Calculated properties

Calculations on pyridine adsorbed on bare amorphous HfO2 (molecularly adsorbed at 0.84 per nm²) with r2SCAN+rVV10 (remark: not checked against measurements; one small patch, and a learned potential made the glass) yield an E_ads (negative for stable adsorption) of -1.91 eV.